First-principles data

We ran ωB97M-V/SMD//B3LYP-D4 with 12 explicit outer waters on the monoanion [Cr(C2H4O7P2)(H2O)4]⁻ in water solution (octahedral, quartet, ligand bound by 2 phosphoryl O, protonated at alcohol O; ligand, in any protonation state: 1-hydroxyethane-1,1-diphosphonate) and found that its total intrinsic atomic orbital charge on the outer waters is -0.12 e.
When aqueous-phase [Mn(C2H4NO2)(OH)(H2O)3] (octahedral, sextet, ligand bound by 1 amine N and 1 carboxyl O; ligand, in any protonation state: glycinate) is calculated with ωB97M-V/SMD//B3LYP-D4 with 12 explicit outer waters, the total intrinsic atomic orbital charge on the outer waters is -0.17 e.